DFT-r2SCAN predicts that orthorhombic TiPd martensite has a calculated band gap Eg of 0.00 eV. r2SCAN+SOC gives ZnGaAlSeTe3 (P1) a calculated band gap Eg of 1.55 eV. AM05 gives CdSc2In (C2/m) a calculated band gap Eg of 0.00 eV. N12-SX gives LiCaP (P6_3/mmc) a calculated band gap Eg of 1.86 eV.